DFT results

At the r2SCAN level, GeMn<sub>2</sub>SiY in I4mm shows a net magnetization of 0.00 μB per atom. According to r2SCAN, CaCu5-type lanthanum pentanickel in P6/mmm has a magnetic polarization J of 0.25 T and a Fermi-level spin polarization of -56 %. At the r2SCAN+rVV10 level, Br<sub>8</sub>KPb<sub>2</sub>Pu in P2/m shows a mean atomic volume of 36.5 Å³ per atom. According to r2SCAN, BBe<sub>2</sub>BrO<sub>3</sub> in R-3c has a m*<sub>DOS</sub> (electrons) of 0.46 m_0, a CB effective density of states at 300 K of 7.7e+18 cm^-3, a splitting between the lowest and second-lowest conduction bands of 0.32 eV, a hole effective mass of 2.8 m_0, a m<sub>dh</sub>* of 3.8 m_0 and a hole effective density of states (Nv) at 300 K of 1.8e+20 cm^-3. According to r2SCAN+rVV10, CaSr<sub>3</sub>Te<sub>8</sub>Y<sub>3</sub> in R-3m has a width of the energy range where the principal components of Re ε differ in sign of 0.00 eV and a ⟨ε<sub>2</sub>^inter⟩ (800–2500 nm) of 0.39. At the r2SCAN level, CuMg<sub>3</sub>Zn<sub>2</sub> in Cmmm shows a Fermi-level DOS projected onto Cu 3d orbitals (per eV per Cu atom) of 0.053 and a Fermi-level DOS projected onto Zn 3d orbitals (per eV per Zn atom) of 0.004. According to r2SCAN+rVV10, Cl<sub>6</sub>InK<sub>2</sub>Tl in R3 has a formation energy from the elements of -1.75 eV per atom. At the r2SCAN level, Cs<sub>2</sub>F<sub>5</sub>NaOZr in I4mm shows a shortest Zr–O distance of 1.86 Å, a shortest Zr–F distance of 2.08 Å, a shortest Na–O distance of 2.39 Å and a shortest Cs–F distance of 3.12 Å. At the r2SCAN+rVV10 level, (C4H4N2)(C6H2O2F4) in P-1 shows a 2p orbital population per N atom (occupied states) of 3.2, a N 2p-band center vs. VBM (occupied states) of -4.89 eV, a 2p orbital population per F atom (occupied states) of 5.2 and a F 2p-band center vs. VBM (occupied states) of -6.83 eV. According to r2SCAN shifted to the HSE06 gap, CsLaNb<sub>2</sub>O<sub>7</sub> in P4/mmm has a long-wavelength index of refraction of 2.04, a high-frequency dielectric constant ε<sub>∞</sub> of 4.15, a refractive index at 589 nm of 2.09, a birefringence in the long-wavelength limit of 0.045, a 589 nm birefringence of 0.039 and an Abbe number V<sub>d</sub> of 30. According to r2SCAN, Al<sub>2</sub>GaY<sub>8</sub> in C2/m has a main component V<sub>zz</sub> of the EFG tensor at Al of 1.17 ×10²¹ V/m², an EFG asymmetry parameter η at the Al site of 0.58, a magnitude of e²qQ/h at the Al site of 4.16 MHz and a position of the highest-frequency peak in the aluminum NQR spectrum of 1.18 MHz. At the r2SCAN level, AlGa<sub>2</sub>Nb<sub>5</sub> in I4/mcm shows a 4d orbital population per Nb atom (occupied states) of 4.2, a mean energy of the filled niobium 4d states measured from the Fermi level of -1.74 eV, a 4s orbital population per Ga atom (occupied states) of 1.0, a mean energy of the filled gallium 4s states measured from the Fermi level of -6.85 eV, a 4p orbital population per Ga atom (occupied states) of 2.2 and a mean energy of the filled gallium 4p states measured from the Fermi level of -2.66 eV. According to r2SCAN, Pd<sub>2</sub>SnSr in Pnma has a main component V<sub>zz</sub> of the EFG tensor at Sr of 2.77 ×10²¹ V/m², an EFG asymmetry parameter η at the Sr site of 0.53, a magnitude of e²qQ/h at the Sr site of 20.4 MHz, a position of the highest-frequency peak in the strontium NQR spectrum of 3.32 MHz, a main component V<sub>zz</sub> of the EFG tensor at Pd of 6.76 ×10²¹ V/m² and an EFG asymmetry parameter η at the Pd site of 0.86. According to r2SCAN, VMo2 in I4/mmm has a density of electronic states at ε<sub>F</sub> of 0.48 per eV per atom. According to r2SCAN+SOC, NiSi<sub>64</sub> in P-43m has a r2SCAN E<sub>g</sub> w/ SOC of 0.54 eV. According to r2SCAN, SbSc<sub>2</sub>Sn in Cmcm has a shortest Sc–Sb distance of 2.85 Å and a shortest Sc–Sn distance of 2.97 Å. According to r2SCAN, Ba<sub>8</sub>Ga<sub>7</sub> in P2<sub>1</sub>3 has an avg. Bader vol. (Ba) of 35.9 Å3 and an avg. Bader vol. (Ga) of 37.7 Å3. At the r2SCAN level, ScMn6P4 in P-6m2 shows a maximum sphere-projected spin moment of 2.87 μB. At the r2SCAN level, Ag<sub>2</sub>Au in Immm shows a main component V<sub>zz</sub> of the EFG tensor at Ag of 1.54 ×10²¹ V/m² and an EFG asymmetry parameter η at the Ag site of 0.26. According to r2SCAN, KNa<sub>2</sub>NiO<sub>2</sub> in I4/mmm has a main component V<sub>zz</sub> of the EFG tensor at K of -2.04 ×10²¹ V/m², an EFG asymmetry parameter η at the K site of 0.12, a magnitude of e²qQ/h at the K site of 2.98 MHz, a position of the highest-frequency peak in the potassium NQR spectrum of 1.49 MHz, a main component V<sub>zz</sub> of the EFG tensor at Na of 2.60 ×10²¹ V/m² and an EFG asymmetry parameter η at the Na site of 0.22. At the r2SCAN level, Bi<sub>2</sub>Mg<sub>8</sub>Rh in C2/m (remark: metallic, and in good metals electrons carry most of the heat) shows a Pugh's ductility index (B/G) of 4.19, a longitudinal sound velocity of 3.40 km s⁻¹, a transverse sound velocity of 1.45 km s⁻¹, an average elastic wave velocity v<sub>m</sub> of 1.64 km s⁻¹, a θ<sub>D</sub> of 172 K and a minimum phonon thermal conductivity of 0.44 W/m·K. At the r2SCAN level, the 193Ir Mössbauer resonance in Ir<sub>2</sub>Sb<sub>2</sub>Sr in C2/m shows an Ir isomer shift relative to Ir metal of -1.03 mm/s. According to r2SCAN+rVV10, PuSe<sub>8</sub>Tl<sub>4</sub>Y<sub>3</sub> in R-3m has a maximum sphere-projected spin moment of 4.82 μB. At the r2SCAN level, AuS<sub>4</sub>V<sub>2</sub> in Imm2 shows a shortest Au–S distance of 2.29 Å and a shortest V–S distance of 2.36 Å. According to HSE06, KUOS2 in P21/m has a maximum absolute local magnetic moment on U (atomic-sphere integration) of 0.80 μB. At the r2SCAN+SOC level, CoIr<sub>4</sub>Rh<sub>2</sub>Ru in P2/m shows a magnetic anisotropy energy density of 1.11 MJ/m³ and a magnetocrystalline anisotropy energy of 0.75 meV per magnetic atom. According to r2SCAN, BaCa2Ag in P4/mmm has a shortest Ca–Ag distance of 3.23 Å and a Ba–Ba nearest-neighbor distance of 3.82 Å. According to r2SCAN+rVV10, Gd(NO3)3 in P21/c has a main component V<sub>zz</sub> of the EFG tensor at Gd of -6.56 ×10²¹ V/m², an EFG asymmetry parameter η at the Gd site of 0.67, a magnitude of e²qQ/h at the Gd site of 201 MHz and a position of the highest-frequency peak in the gadolinium NQR spectrum of 108 MHz. According to r2SCAN+rVV10, monoclinic MnC6O2N6H8 in C2/m, no. 12 has a main component V<sub>zz</sub> of the EFG tensor at Mn of 1.32 ×10²¹ V/m², an EFG asymmetry parameter η at the Mn site of 0.23, a magnitude of e²qQ/h at the Mn site of 10.5 MHz, a position of the highest-frequency peak in the manganese NQR spectrum of 3.12 MHz, a main component V<sub>zz</sub> of the EFG tensor at O of -17.3 ×10²¹ V/m² and an EFG asymmetry parameter η at the O site of 0.79. According to r2SCAN+rVV10, AuBr<sub>3</sub>I<sub>2</sub>Rb<sub>6</sub> in C2/m has a formation energy relative to the convex hull of 27 meV per atom, a cohesive energy of the solid of 2.92 eV per atom, a crystal density of 3.87 g/cm3 and a formation energy per atom including spin-orbit coupling of -1.561 eV per atom. At the r2SCAN+rVV10 level, Ba<sub>3</sub>BiP in P2<sub>1</sub>/c shows a formation energy from the elements of -1.19 eV per atom. According to r2SCAN, CeHg<sub>4</sub>Mg<sub>2</sub>Pu in R-3m has a mean atomic volume of 24.2 Å³ per atom.